First-principles data

formula & symmetry & case & functional & remark & result \\
\hline
reaction Ru(Me-amd)2(CO)2* + O* → Ru(Me-amd)2(CO)* + CO2* on Ru(0001) & - & Me-amd: N,N'-dimethylacetamidinate & harmonic transition-state theory on r2SCAN+rVV10//rev-vdW-DF2 & the same calculation in rev-vdW-DF2 missed its lab check on barriers; the saddle is only one stage's, and another may be higher; a lower path, on which other bonds change too, may exist; the barrier may be far too high, as the path may not begin at the reactant's lowest pose; DFT didn't follow the whole path & 200 °C forward rate constant per site at unit coverages, log10(k/s⁻¹) -12.3; 300 °C forward rate constant per site at unit coverages, log10(k/s⁻¹) -7.8; 400 °C forward rate constant per site at unit coverages, log10(k/s⁻¹) -4.6; 300 °C reverse rate constant per site at unit coverages, log10(k/s⁻¹) 3.3 \\
Al(CH3CH(CH2)CH3)(iPr-amd) adsorbed on Al/Cu-terminated θ-CuAl2(101) & - & iPr-amd: N,N'-diisopropylacetamidinate & RPBE//rev-vdW-DF2 & the same calculation in rev-vdW-DF2 missed its lab check & formation energy taking Al(s), CH4(g), NH3(g) and H2(g) as the reference states 11.00 eV \\
wurtzite AlN & P63mc & O on N's site next to Y on Al's site, charge 0, spin 1/2, about C1 symmetry, nucleus: Al with 4 N at 1.86 to 1.90 Å, 3.09 Å from the atom with the most spin & r2SCAN on HSE06 geometries & this charge is never the stable one & ∫(ρ↑ − ρ↓) dV over the atom's Voronoi cell 0.015 electrons \\
Ge_2Si≡Ge• near SiO2 on relaxed Si0.25Ge0.75(001) & - & 0.5 Å into the Si0.25Ge0.75 from interface 2, total charge 0, reaction: Ge• + HF → Ge-F + H & r2SCAN+rVV10 + transition-state theory with a kT/h prefactor & one path at one site in one model; the released atom ends up bonded, not free; not checked against measurements & decadic logarithm of the forward rate constant in 1/s, corrected for zero-point energy, at 125 °C -1.4; decadic logarithm of the forward rate constant in 1/s, corrected for zero-point energy, at 400 °C 4.7; log10(k_rev/s⁻¹) with zero-point energy correction at 125 °C -4.5; log10(k_rev/s⁻¹) with zero-point energy correction at 400 °C 2.9 \\
interstitial chlorine in amorphous indium gallium oxide (In:Ga = 1:5) & - & averaged across sites & HSE06 (relaxed in HSE06) + transition-state theory with r2SCAN prefactors & a learned potential made the glass; not checked against measurements; a lower hop is often missed; one hop doesn't show how mobile it is & log10 of the Cl jump frequency per second via the lowest-barrier path, q = -1, at 100 °C -4.3; log10 of the Cl jump frequency per second via the lowest-barrier path, q = -1, at 250 °C 0.7; log10 of the Cl jump frequency per second via the lowest-barrier path, q = -1, at 400 °C 3.4 \\
HZO (HfZrO4) & Cmmm & substitutional As impurity at the O site, Wyckoff 4g, CN = 1 (Hf) + 2 (Zr), ⟨d⟩ = 2.10 Å & r2SCAN meta-GGA & - & Bader charge on As for defect charge state q = +7 2.70 e \\
zincite (zinc oxide) & - & Si–Li defect pair (Si_{Zn}–Li_{Zn}), charge +1, Cs symmetry, local vibrational mode: the 2nd highest of 8 found about its light atoms, mainly a stretch of O-Si & HSE06 at r2SCAN's lattice & its lab check passed, but had no case like this; further local modes may be missing & harmonic vibrational frequency 837 1/cm \\
amorphous Ga-Zn oxide (Ga:Zn = 5:1) & - & O atom (neighbours Ga at 1.80 Å (which has 4 O), Ga at 1.86 Å (6 O), Ga at 2.33 Å (5 O); 3.69 Å from the defect) at an O vacancy (charge 0; the missing O was bonded to 3 Ga; nearest metals Ga at 1.3 Å, Ga at 1.4 Å, Ga at 3.0 Å, Ga at 3.2 Å and Ga at 3.5 Å), 1 eV broadening, energy scale calibrated to ZnO's measured peak & LAK with a full core hole on r2SCAN geometries & such values missed their lab check; a learned potential made the glass; includes a lasting rearrangement of the glass & O K-edge absorption onset at a cross section of 0.25 Mb 531.95 eV; O K-edge absorption centroid position in the 528–548 eV window 538.95 eV; O K-edge XANES peak energy (peak 1 of 2) 534.2 eV; position of the 2nd of 2 oxygen K-edge absorption peaks 541.6 eV \\